{"formula": "a Si dangling bond (backed by two Si and one O) near the interface of SiO2 on Si(001) (model 3)", "case": "0.8 Å into the Si from interface 2", "xc": "TASK", "remark": "one site in one model; the same calculation in HSE06 failed its lab check", "transition level above valence band of Si (+1/0) [eV]": 0.33}